DFT results

We ran r²SCAN+rVV10 on hydridodimethylaluminium adsorbed on bare Ru(0001) slab (1.01 nm² surface unit cell) and found that its minimum Al(molecule)–Ru(surface) distance is 2.47 Å, its minimum H(molecule)–Ru(surface) distance is 1.71 Å, its maximum adsorption-induced Al–H bond stretching in the molecule is 15 % and its net Bader charge of the adsorbed molecule is 0.43 e.